Computed values

Crystal  Symmetry  System  Theory  Remark  Isotropic ²⁹Si hyperfine coupling a [MHz]  Axial ²⁹Si hyperfine coupling b (A∥ = a + 2b) [MHz]
elemental silicon (Si)  -  Sb on a lattice site adjacent to the C interstitial, charge +2, spin 1/2, about Cs symmetry, nucleus: Si with 1 C at 1.85 Å and 3 Si at 2.34 to 2.43 Å, 1.85 Å from the atom with the most spin  PBEsol on HSE06 geometries  another electronic state than HSE06's; the isotropic part lacks core polarization  5.85  -1.74
beta-Si3N4  P63/m  Ge on Si's site next to a vacancy of N, charge -2, spin 1/2, on the N site with 3 Si at a mean 1.74 Å, about Cs symmetry, nucleus: Si with 4 N at 1.72 to 1.75 Å, 5.16 Å from the atom with the most spin, mean of 2 alike  r2SCAN on HSE06 geometries  the isotropic part lacks core polarization  -5.59  -0.98
4H-carborundum  -  interstitial C, 4H polytype, charge 0, spin 1, about Cs symmetry, nucleus: Si with 4 C at 1.78 to 1.89 Å, 2.64 Å from the atom with the most spin  r2SCAN on HSE06 geometries  the isotropic part lacks core polarization  -54.0  -4.57
α-quartz silicon(IV) oxide  P3_221, no. 154  Pt interstitial, charge +1, spin 1/2, about C2 symmetry, nucleus: Si with 4 O at 1.59 to 1.68 Å, 2.92 Å from the atom with the most spin, mean of 2 alike  r2SCAN on HSE06 geometries  the isotropic part lacks core polarization  1.42  -0.43